| Compound | Symmetry | Case | Functional | Remark | Computed bandgap energy [eV] |
|---|---|---|---|---|---|
| La3Mg3NiPd2 | P-62m, #189 | -1% biaxial strain in the (10-10) plane | r²SCAN | - | 0.00 |
| Li4H16As3PC4O12 | P1, #1 | - | rVV10 | doubtful: the cell isn't fully relaxed | 4.22 |
| Ba2CdO3 | I4/mmm | on the lattice of Sr2CdO3 | r²SCAN | - | 2.24 |
| CN5O2Rb | Cc, #9 | - | revTPSS | - | 3.18 |